Calculated properties

Task: estimate the r²SCAN+rVV10 result for the reaction O-Hf(MeCp)2(OMe)* → O-HfH(MeCp)2* + H2C=O (β-hydride elimination; following O-H* + Hf(MeCp)2Me(OMe) → O-Hf(MeCp)2(OMe)* + CH4; the grafted Hf is bonded to one O of the surface) on α-cristobalite SiO₂(101) with single silanols (one OH per surface Si) at 4.9 per nm² (slab model with a 1.63 nm² lateral cell).
Answer: zero-point correction to the activation barrier -0.16 eV and zero-point correction to the reaction energy (to the separated products) -0.24 eV